DFT results

Task: estimate the r2SCAN ΔSCF on r2SCAN+rVV10 geometries result for a surface Ru atom (bonded to 9 Ru, and to O of the adsorbate; 0.1 Å above the adsorbate-free surface's top heavy atom; one of 2 alike) beside intact adsorbed MoO2Cl2 on clean (0001) surface of ruthenium (at a coverage of 0.99/nm²) (remark: its lab check passed, but had no case like this; partly dissociated, with a bond stretched by over 18%; at best metastable, as a reacted form is lower).
Answer: ruthenium 3d5/2 electron binding energy below the Fermi level after calibration against a single experimental peak 279.91 eV, ΔBE(Ru 3d5/2) vs. the substrate peak -0.09 eV, initial-state contribution to the Ru 3d5/2 core-level shift relative to the substrate peak -0.03 eV and Ru 3d5/2 XPS shift due to final-state effects, measured from the substrate's own peak -0.06 eV

Q: What does r2SCAN ΔSCF on r2SCAN+rVV10 geometries give for a surface Ru atom (bonded to 6 Al and 4 Ru, and to C and O of the adsorbate; level with the adsorbate-free surface's top heavy atom) beside intact adsorbed hexafluoroacetylacetone (enol) on clean RuAl(110) (at a coverage of 1.00/nm²) (remark: its lab check passed, but had no case like this; its calibration, in a metal, may not carry over)?
A: The ruthenium 3d5/2 electron binding energy below the Fermi level after calibration against a single experimental peak is 279.05 eV.

Task: estimate the PBEsol ΔSCF on r2SCAN+rVV10 geometries result for a Ru atom (bonded to 6 C, and to 3 W of the surface) of intact adsorbed Ru(EtCp)2 on clean (110) surface of tungsten (at a coverage of 0.88/nm²) (remark: its lab check passed, but had no case like this; partly dissociated, with a bond stretched by over 18%; its calibration, in a metal, may not carry over; less sure for a transition metal in a compound).
Answer: ruthenium 3d5/2 electron binding energy below the Fermi level after calibration against a single experimental peak 279.73 eV